Simulation summary

With RPBE//rev-vdW-DF2, we obtain for the CH3C(CH)CH3/Ni(111) adsorption system (remark: the same calculation in rev-vdW-DF2 missed its lab check) a formation energy referenced to gas-phase CH4 and H2 of 4.26 eV.
With RPBE//rev-vdW-DF2, we obtain for incoming N atom adsorbed on Mo(110) with 5.3 CN per nm² already on the surface (A = 1.12 nm²) (remark: the same calculation in rev-vdW-DF2 missed its lab check on clean surfaces; the layer rearranges into a higher form than its reference, and a lower one may exist) a formation energy referenced to gas-phase NH3 and H2 of -0.05 eV and a change in E_ads with respect to the pristine surface (positive = less strongly bound) of 0.54 eV.
With DD-PBE0, we obtain for one N atom replacing one O atom in amorphous In-Ga-Zn oxide (In:Ga:Zn atomic ratio 10:1:1) (O site with original O–In bond lengths of 2.15, 2.15, 2.21 and 2.21 Å, EF at the CBM, referenced to ½N2 and ½O2) (remark: a learned potential made the glass; not checked against measurements, and a related check on crystals missed; a single hole may be bound too weakly; one site in one model) an E^f (q = 0) of 4.98 eV.
With optB88-vdW//rev-vdW-DF2, we obtain for CH3CHCH adsorbate on RuAl(100), Al-terminated (remark: the same calculation in rev-vdW-DF2 missed its lab check) a formation energy referenced to gas-phase CH4 and H2 of 2.51 eV.